EuMnSe2 (space group Pnma) by PBE+U → total magnetic moment per atom 0.00 μ_B/atom
Mn3Na2O4 (space group C2/c, no. 15) by r2SCAN → total magnetic moment per atom 0.00 μ_B/atom
Mn2Sc2N3Cl3 (space group P-6m2, no. 187) by HSEsol → total magnetic moment per atom 0.72 μ_B/atom
AlCo2Ti (space group P4/mmm, no. 123), -1.5% uniaxial strain parallel to [001] by PBEsol → total magnetic moment per atom 0.15 μ_B/atom [experiment: unstrained AlCo2Ti (L2_1 Heusler, Fm-3m): saturation moment per atom 0.185 μB]